Calculated properties

- Mg₄Pd₃Au(112̄0) (No. 166), 11.2 Å slab: HSE06 hybrid DFT E_vac − EF 4.08 eV